First-principles data

We ran HSE06-D3(BJ)//r²SCAN+rVV10 with a CCSD(T) cluster correction on the reaction Ga(CH3)3(g) + H* → Ga(CH3)2* + CH4(g) (exchange with a surface group; the two bonds swap partners) at a surface Ge atom next to Ge on H-covered Si(001)-2×1 (2.36 nm² cell) (remark: not checked against measurements) and found that its forward barrier from the adsorbed state is 1.09 eV, its saddle-point energy relative to the reactant asymptote is 0.59 eV, its activation barrier for the reverse reaction, starting from the adsorbed products is 1.97 eV and its overall energy barrier including desorption (largest rise from any state to a subsequent one) is 1.09 eV. We ran G0W0@ωB97X-D3(BJ)//ωB97X-D3(BJ) on gaseous PCl2(hmds) (name: (bis(trimethylsilyl)amino)dichlorophosphine) and found that its negative of the energy of occupied level 13 relative to vacuum, counted from the highest, degenerate levels grouped is 14.7 eV, its negative of the energy of occupied level 14 relative to vacuum, counted from the highest, degenerate levels grouped is 14.9 eV, its negative of the energy of occupied level 15 relative to vacuum, counted from the highest, degenerate levels grouped is 15.3 eV, its negative of the energy of occupied level 16 relative to vacuum, counted from the highest, degenerate levels grouped is 15.7 eV, its negative of the energy of occupied level 17 relative to vacuum, counted from the highest, degenerate levels grouped is 16.9 eV and its negative of the energy of occupied level 18 relative to vacuum, counted from the highest, degenerate levels grouped is 18.8 eV. When an unsupported (100) nanosheet of 7 cation layers taken from cubic rock-salt MgO (Fm-3m) (dopants in the second cation layer: 1 Ba for Mg in a bare 3×3 cell of 79 Å²) is calculated with LDA on r²SCAN+rVV10 geometries (remark: the same calculation in r2SCAN+rVV10 missed its lab check), the E_seg of Ba referenced to the middle of the film, negative = favorable is -0.390 eV per Ba. When Ge_{Re} in rhenium (space group P63/mmc) is calculated with DFT (r2SCAN), the partial charge on germanium from Bader analysis is -0.13 e, the Ge site moment, m(Ge) is 0 μB, the relaxation volume is -0.1 Å3 and the shortest Ge-Re interatomic distance is 2.76 Å. When the H2O* → OH* + H* step on Al-terminated D0₂₃-ZrAl3(110) is calculated with rev-vdW-DF2 (remark: this method missed its lab check), the intrinsic activation energy of the surface step, from the adsorbed reactant is 0.42 eV and the energy of the activated complex relative to the reactant in the gas phase is -0.17 eV. We ran HSEsol on the Na_{i}–C_{O} pair in alpha-quartz silicon(IV) oxide (lowest-energy structure taken separately for each charge) (remark: the supercell may bias an open shell's anisotropy; not checked against measurements) and found that its P_min (q = 0), lowest principal value of the elastic dipole tensor Pij (P > 0 for expansion) is 1.4 eV, its intermediate eigenvalue of the elastic dipole tensor in charge state 0 (positive for lattice expansion) is 4.4 eV and its highest principal component of the elastic dipole tensor, P_max (charge state 0, positive for expansion of the host) is 8.7 eV. We ran LAK ΔSCF on r²SCAN geometries on an O atom (neighbours Ga at 1.89 Å (which has 4 O), Ga at 1.89 Å (4 O), In at 2.27 Å (5 O), In at 2.28 Å (6 O); 2.49 Å from the defect) at an O vacancy (charge +2; the missing O was bonded to 3 In and 1 Ga; nearest metals Ga at 2.3 Å, In at 2.6 Å, In at 2.6 Å, In at 2.6 Å and Zn at 2.7 Å) in a-In–Ga–Zn–O with cation ratio In:Ga:Zn = 4:1:1 (remark: not checked against measurements; a learned potential made the glass; without the cell's charged background, about 0.2 eV higher per unit of positive charge) and found that its O 1s chemical shift in binding energy, referenced to the average of all O sites in the defect-free film is 1.09 eV. When the Si_{Hf}–Si_{Hf} pair in hafnium(IV) oxide (space group Pca21) (charge +1, spin 1/2, about C1 symmetry, nucleus: O with 1 Si at 1.65 Å and 2 Hf at 2.17 to 2.31 Å, 2.53 Å from the atom with the most spin) is calculated with hybrid DFT (HSE06) (remark: a lower, rearranged state exists; the electron may be partly the host's own), the smallest-magnitude principal value of the ¹⁷O hyperfine tensor is -6.06 MHz, the ¹⁷O principal hyperfine coupling constant (middle by magnitude) is -6.36 MHz, the ¹⁷O principal hyperfine coupling constant (largest in magnitude) is -39.9 MHz and the core-polarization contribution to the ¹⁷O isotropic hyperfine coupling constant is 9.10 MHz.